- fcc Cu(111)/hexagonal TiB<sub>2</sub>(0001) stack, lattice match 4: r2SCAN+rVV10 work of separation 4.27 J/m², shortest distance across 2.46 Å, contact potential -0.151 eV
- Sn<sub>2</sub>Zr<sub>6</sub>O (Fm-3m, cubic): r²SCAN density 7.35 g/cm³, cohesive energy 5.73 eV/atom, states at Fermi level 1.042 per eV per atom
- Ta<sub>6</sub>LiC<sub>6</sub>F<sub>2</sub> (P-4m2, tetragonal): r²SCAN shear modulus 126 GPa, Young's modulus 315 GPa
- In<sub>x</sub>Ga<sub>1−x</sub>As (x = 0.6875)/InAs<sub>1−x</sub>P<sub>x</sub> (x = 0.5) interface, coherently strained to (001)-oriented In<sub>0.75</sub>Al<sub>0.25</sub>As: HSE06 + SOC electron barrier from the first layer into the second 0.199 eV, hole barrier from the first layer into the second 0.211 eV, computed first layer's gap 0.405 eV, computed second layer's gap 0.815 eV
- orthorhombic LaScO<sub>3</sub>(001) on top of cubic PbS(110): r2SCAN+rVV10 with HSE06 band edges valence offset (film less substrate) -2.26 eV, conduction offset (film less substrate) 3.14 eV
- ReZrSi (P4<sub>1</sub>22, tetragonal), (111) face: r²SCAN surface energy 2.13 J/m2
- cubic K<sub>2</sub>SiF<sub>6</sub>(111)/palmierite-type Ba<sub>3</sub>P<sub>2</sub>O<sub>8</sub>(0001) stack: r2SCAN+rVV10 work of separation 0.713 J/m², shortest distance across 2.84 Å, interface dipole 0.657 eV
- Hf(0001) on top of tetragonal zirconia-type HfO<sub>2</sub>(001): r2SCAN+rVV10 with HSE06 band edges electron barrier 1.53 eV [expt.: Hf on HfO2: Schottky barrier for electrons 2.15 eV (passive film grown on the metal, in electrolyte, internal photoemission)]
- fcc Ag(111)/ferroelectric orthorhombic HfO<sub>2</sub>(210) stack: r2SCAN+rVV10 shortest distance across 2.42 Å, interface dipole 0.369 eV
- P-3m1 PdTe2(0001) on P63/mmc MoTe2(0001), fit 2: r2SCAN+rVV10 shortest distance across 3.60 Å, interface dipole 0.292 eV
- Cr(110) on top of baddeleyite-type HfO<sub>2</sub>(001): r2SCAN+rVV10 spacing 1.51 Å
- cubic C(111)/rhombohedral CrGeTe<sub>3</sub>(0001) stack: r2SCAN+rVV10 shortest distance across 2.11 Å
- I-42d SiO2(110) on Pmc21 ScAlN2(010) [wurtzite (10-10)], fit 3: r2SCAN+rVV10 with HSE06 band edges valence offset (film less substrate) -2.69 eV, conduction offset (film less substrate) 0.927 eV
- Co(0001) on YVO4(100) (zircon structure): r2SCAN+rVV10 (remark: this method failed a lab check: a work of adhesion's change between two substrates) work of separation 0.950 J/m², work of adhesion (at most twice the metal's surface energy) 0.954 J/m², contact angle 129 degrees
- cubic Xe(100)/tetragonal Cu<sub>2</sub>HgSiTe<sub>4</sub>(001) stack: r2SCAN+rVV10 work of separation 0.191 J/m², shortest distance across 3.83 Å, interface dipole -0.231 eV
- tetragonal Mo<sub>3</sub>B<sub>2</sub>(100)/rhombohedral Ba<sub>3</sub>As<sub>2</sub>O<sub>8</sub>(01-12) stack: r2SCAN+rVV10 shortest distance across 2.04 Å, interface dipole 2.06 eV